DFT results

RhAl (Pm-3m, cubic), randomly placed Rh atoms on Al sites, 11.8 defects per 100 lattice sites, i.e. 24% of the Al sublattice by GGA-PBEsol (remark: a cell changed shape, which a film might not allow) → density of states at the Fermi level 0.86 states/(eV atom)
RhSi (P2_13, cubic), free-standing 0.86 nm diameter [110] nanowire, Rh15Si15 per period, 30 atoms in total by PBEsol on rescaled r2SCAN geometries (remark: functionals differ widely on its moments) → density of states at the Fermi level 0.541 states/(eV atom)
Ru2Al3 (I4/mmm, tetragonal), antisite disorder, LRO parameter 0.00, ordered = 1, random = 0 by GGA-PBEsol (remark: run without spin, though such a defect may be magnetic; the lattice partly rebuilt itself on relaxing; a cell changed shape, which a film might not allow) → density of states at the Fermi level 0.54 states/(eV atom), E − E_perfect per atom 0.320 eV atom⁻¹
OsSi (Pm-3m), randomly placed Si atoms on Os sites, 6.1 per 100 lattice sites, or 12% of the Os sites by LDA on PBEsol geometries (remark: many defects may have changed form on relaxing) → density of states at the Fermi level 0.23 states/(eV atom)
Ir (Fm-3m, cubic), free-standing 1.36 nm thick (110) film, thickness of 10 atomic planes by PBEsol on rescaled r2SCAN geometries → density of states at the Fermi level 1.15 states/(eV atom)
IrAl (Pm-3m, cubic), randomly placed interstitial H atoms, concentration of 2.8 per 100 host sites by GGA-PBEsol → density of states at the Fermi level 0.28 states/(eV atom)
Rh (Fm-3m, cubic), randomly placed interstitial O atoms, concentration of 12.0 per 100 host sites by GGA-PBEsol → density of states at the Fermi level 1.3 states/(eV atom)
NiSi2 (Fm-3m, cubic), randomly placed interstitial N atoms, concentration of 12.1 per 100 host sites by LDA on PBEsol geometries (remark: not fully relaxed) → density of states at the Fermi level 0.25 states/(eV atom)
Ru (P6_3/mmc, hexagonal), free-standing 1.17 nm thick (10-10) film, ordered nitrogen adlayer of 8.7 atoms per nm² on top of a slab of 10 atomic layers, each face cut at a plane of ruthenium 0.78 Å above the next plane by r²SCAN (remark: magnetic here, unlike the bulk, perhaps spuriously; functionals differ widely on its moments) → density of states at the Fermi energy per conductor atom 1.04 states/(eV atom)
Al3Zr (I4/mmm), randomly placed Zr atoms on Al sites, D023 structure, 2.9 per 100 lattice sites, or 4% of the Al sites by GGA-PBEsol → density of states at the Fermi level 0.34 states/(eV atom)
TiSi2 (Fddd, orthorhombic), free-standing 1.07 nm thick (001) film, 5-atomic-layer slab with an ordered overlayer of 5.1 F atoms per nm² adsorbed on its upper surface, axes chosen so that a < b < c by PBEsol on rescaled r2SCAN geometries → density of states at the Fermi energy per conductor atom 0.319 states/(eV atom)
Al2Ti (Cmmm, orthorhombic), antisite disorder, LRO parameter -0.01, ordered = 1, random = 0 by LDA on PBEsol geometries (remark: run without spin, though such a defect may be magnetic) → density of states at the Fermi level 0.76 states/(eV atom), E − E_perfect per atom 0.217 eV atom⁻¹